- SnGe9Si2 (space group P3m1): PET-MAD-S 1.6 (machine-learned potential) volume per atom 23.4 Å^3/atom
- Sc7GaN8 (space group Cmmm): PET-OMat-S (machine-learned potential) volume per atom 11.4 Å^3/atom